compound	space group	case	theory	remark	result	lab value
Ni1 Pt1 Sb4	#10	neutral platinum-on-antimony antisite (next to 2 Ni, 1 Pt and 1 Sb), 24-atom supercell	r2SCAN meta-GGA	-	density of states within about 0.4 eV of the Fermi level 0.361 states/eV per atom	-
Al4 Cu1 Pt1 Ti2	#123	-	DFT (PBEsol)	doubtful: the average over energy may be far from the value at the Fermi level itself, and can even change the other way	density of states within about 0.4 eV of the Fermi level 0.484 states/eV per atom	-
Ca1 La1 Zn1	#107	neutral missing calcium atom, 27-atom supercell	r2SCAN meta-GGA	-	density of states within about 0.4 eV of the Fermi level 1.012 states/eV per atom	-
Cu5 Mg4 Zn1	#123	neutral missing magnesium atom (8-fold site), 40-atom supercell	SOGGA	-	density of states within about 0.4 eV of the Fermi level 0.306 states/eV per atom	-
CuInO3	R3m	F substituting for O (site 3 of 3), 1 in 21	HSEsol	-	density of states within about 0.4 eV of the Fermi level 0.141 states/eV per atom	-
B2 MnPd	Pm-3m	-	LDA (VWN)	-	density of states within about 0.4 eV of the Fermi level 0.715 states/eV per atom; largest spin moment on one atom 3.688 μB	MnPd (CuAuI type, P4/mmm): ordered moment = 4.4 μB (for Mn, 298 K, neutron diffraction)
La2 Sc1 Te6 Y3	#2	neutral lanthanum-on-yttrium antisite (site 1 of 2), 36-atom supercell	HSE06 hybrid DFT	-	density of states within about 0.4 eV of the Fermi level 0.549 states/eV per atom	-
B1 Ge3 Nb5	#193	-	r2SCAN+SOC	-	density of states within about 0.4 eV of the Fermi level 0.461 states/eV per atom	-
Al4 C1 N3 Zr8	#164	-	HSEsol	-	density of states within about 0.4 eV of the Fermi level 0.296 states/eV per atom	-
Sc4IrPd3	P4/mmm	Ag substituting for Pd (14-fold site), 1 in 12	r2SCAN meta-GGA	-	density of states within about 0.4 eV of the Fermi level 0.623 states/eV per atom	-
Fe4 Mn1 Sc1	#216	neutral iron-on-manganese antisite, 24-atom supercell	r2SCAN meta-GGA	-	density of states within about 0.4 eV of the Fermi level 1.083 states/eV per atom; spin polarisation near the Fermi level -59.36 %; net spin moment of the cell 50.83 μB; largest spin moment on one atom 3.852 μB	-
HfZr2Ru3	P4/mmm	-	r2SCAN-L	-	density of states within about 0.4 eV of the Fermi level 0.323 states/eV per atom	-
Au1 Cu5 Ga2	#139	-	DFT (PBEsol)	-	density of states within about 0.4 eV of the Fermi level 0.296 states/eV per atom	-
V	Im-3m	Pb substituting for V, 1 in 54	SOGGA	-	density of states within about 0.4 eV of the Fermi level 1.509 states/eV per atom	-
BaAuCu	P-6m2	-	r2SCAN meta-GGA	doubtful	density of states within about 0.4 eV of the Fermi level 0.388 states/eV per atom	-
A15 Nb3Ir	-	scandium replacing niobium, 1 in every 24 substituted	DFT (PBEsol)	-	density of states within about 0.4 eV of the Fermi level 0.738 states/eV per atom	-